Calculated properties

| compound | symmetry | theory | bulk modulus [GPa] |
|---|---|---|---|
| Al₃CuLiNiY₃ | P6̄2c | PET-OMat-S (machine-learned potential) | 69 |